DFT results

MS1 predicts that the (001) surface of low-temperature orthorhombic NaCN in Pmmn (9.7 Å film) has a conduction band minimum below the vacuum level of 2.3 eV.

HSE06 gives the (100) surface of FeNi5Ga2 in I4/mmm (7.3 Å film) a magnetization M of 0.7 μB per atom.